optB88-vdW gives NbPt4SSe9 in P3m1 a DOS near E_F (about ±0.4 eV) of 0.267 states/eV per atom.
SCAN gives Al3Nb2Pt in P6_3/mmc a DOS near E_F (about ±0.4 eV) of 0.392 states/eV per atom.
r2SCAN meta-GGA gives Li7Mn5O12 in P2/m (-1% biaxial strain parallel to (100)) (remark: doubtful: the run may have ended in a false, metastable or unconverged electronic or spin state) a DOS near E_F (about ±0.4 eV) of 0.413 states/eV per atom, a spin polarization around the Fermi energy of 64.23 % and a maximum spin magnetic moment on a single atom of 3.695 Bohr magnetons.
r2SCAN meta-GGA gives Mg2Pt4Si4Sr in I-42m (P = 5 GPa) a DOS near E_F (about ±0.4 eV) of 0.269 states/eV per atom.
DFT (PBEsol) predicts that Al8TaTi3 in Cm has a DOS near E_F (about ±0.4 eV) of 0.441 states/eV per atom.
WC predicts that PdSc in Cmmm has a DOS near E_F (about ±0.4 eV) of 0.732 states/eV per atom.
vdW-DF gives AgCa8CuPd6 in Fmm2 (-4.5% (100) biaxial strain, out-of-plane dimension fixed) a DOS near E_F (about ±0.4 eV) of 0.372 states/eV per atom.
DFT-LDA predicts that In2O5Sr3Te in P4/mmm has a DOS near E_F (about ±0.4 eV) of 0.079 states/eV per atom.